Computed values

1. ScMnFe2C (space group P4/mmm, no. 123), P on the C site, 1 in 8: r2SCAN electronic density of states near the Fermi level (within about 0.4 eV) 0.677 states/eV per atom, spin polarization near EF -41.49 %, total magnetization of the cell 36.97 μ_B, highest spin magnetic moment among all atomic sites 3.336 μ_B
2. K2RuBr6 (space group C2/m, no. 12): PBEsol atomic volume 29.2 Å3/atom
3. Ag4Al3 (space group R-3m), (11-20) surface, 7.2 Å film: LDA electronic density of states near the Fermi level (within about 0.2 eV) 0.323 states/eV per atom
4. Mg2AuGa2 (space group C2/m, no. 12), Al on the Mg site (9-fold site), 1 in 12: SOGGA11 electronic density of states near the Fermi level (within about 0.4 eV) 0.300 states/eV per atom
5. ordered Mg1.5Cd0.5SnO3 (space group Pm, no. 6), neutral O vacancy (site 4 of 6), 24-atom cell: LDA total magnetization of the cell 0.000 μ_B, highest spin magnetic moment among all atomic sites 0.000 μ_B
6. Au3Sb2 (space group P21/c, no. 14): HSE06 electronic density of states near the Fermi level (within about 0.4 eV) 0.321 states/eV per atom
7. Ag14GaSn (space group Amm2, no. 38), neutral Ag vacancy (site 1 of 7), 32-atom cell: r2SCAN avg. 1NN radial relaxation around the defect (+ outward, − inward) -0.039 Å, largest atomic shift in the host crystal 0.065 Å
8. ordered In0.4Al0.6P0.8Sb0.2 (space group Cm, no. 8), neutral Al-on-P antisite defect (next to 1 Al and 3 In), 30-atom cell: r2SCAN (remark: doubtful: the moment doesn't fit the electron count, so bands are partly filled on this k-mesh) total magnetization of the cell 0.808 μ_B, highest spin magnetic moment among all atomic sites 0.130 μ_B
9. (110)-oriented MgSc3Ir2 surface (space group P4/mmm, no. 123), 8.8 Å film: rev-vdW-DF2 (remark: doubtful) electronic density of states near the Fermi level (within about 0.2 eV) 0.832 states/eV per atom
10. Zr12S6Se17Cl, sheet: PBEsol a 12.80 Å, b-axis length 22.17 Å, separation of the outermost nuclei along the surface normal 3.261 Å
11. Au5Sn (space group R32, no. 155), Mo on the Sn site, 1 in 4: optB86b-vdW electronic density of states near the Fermi level (within about 0.4 eV) 0.442 states/eV per atom
12. (100)-oriented LaRhGa3 surface (space group I4mm, no. 107), 6.4 Å film: HSE06 (remark: doubtful: it includes the strain energy of another functional's geometry) E_surf 1.22 J/m^2
13. InGaBSb3 (space group Imm2, no. 44): PET-MAD-S 1.6 (machine-learned potential) Debye temperature from elastic constants 255.8 K
14. Ti3Zr2C2N3 (space group C2/m), (100) surface, 17.9 Å film: vdW-DF-cx electronic density of states near the Fermi level (within about 0.2 eV) 0.367 states/eV per atom
15. Nb2Mo (space group I4/mmm), (001) surface, 14.6 Å film: HSE06 calculated energy band gap 0.00 eV
16. HfSn3S6Se2 (space group Pm), neutral S vacancy (site 5 of 6), 24-atom cell: r²SCAN+D3(BJ) avg. 1NN radial relaxation around the defect (+ outward, − inward) -0.127 Å, largest atomic shift in the host crystal 1.151 Å
17. Y5Fe2 (space group C2/c), (001) surface, 10.3 Å film: r2SCAN work function Φ 3.19 eV
18. CoPt2Al4 (space group R-3m, no. 166): PET-OMat-S (machine-learned potential) Voigt–Reuss–Hill shear modulus 77.31 GPa, E_Hill 198.0 GPa, c11 259.8 GPa, c12 104.6 GPa, c13 93.27 GPa, c33 253.7 GPa
19. TaNbC2 (space group P-6m2), Si substituting for C (next to 3 Nb and 2 Ta), 1 in 16: r²SCAN+SOC (remark: doubtful) substitution energy 3.38 eV
20. Cd4SSe3 (space group Pm), neutral Cd interstitial, 32-atom cell: r2SCAN total magnetization of the cell 0.073 μ_B, highest spin magnetic moment among all atomic sites 0.022 μ_B
21. (101)-oriented Au5Ag4Ge surface (space group P4/mmm, no. 123), 5.7 Å film: PBEsol+D3(BJ) work function Φ 4.82 eV
22. Ba2CaFeSe6 (space group C2/m, no. 12): SOGGA calculated energy band gap 0.00 eV
23. (0001)-oriented NpCl3 surface (space group P63/m, no. 176), 10.5 Å film: PBEsol ionisation energy 4.34 eV
24. cubic Laves phase LaAl2 (space group Fd-3m), Pb substituting for Al, 1 in 32: rev-vdW-DF2 (remark: doubtful: it includes the strain energy of another functional's geometry) substitution energy 0.55 eV